First-principles data

According to PBEsol+DMFT, MgSiCo2 in Fm-3m has a long-time d-shell moment in the paramagnet (maximum over sites) of 0.161 μ_B, an instantaneous d-shell moment (maximum over sites) of 1.305 μ_B and an effective mass enhancement of 1.398.